Computed values

Ti3NbIn2C2 (P3m1) / DFT-r2SCAN / permittivity at 633 nm (ε1): 7.2 / permittivity at 633 nm (ε2): 20
Zr3RhGa3Ge2 (P-62m) / DFT-r2SCAN / mean Bader basin volume (Zr): 15.1 Å³ / mean Bader basin volume (Rh): 19.8 Å³ / mean Bader basin volume (Ga): 15.5 Å³ / mean Bader basin volume (Ge): 21.7 Å³
HfCo4B4 (P4_2/n, No. 86) / DFT-r2SCAN / net magnetic moment: 0.00 μB per atom
C12H12CdN12 (P-1, No. 2) / r²SCAN+rVV10 / calculated band gap: 4.67 eV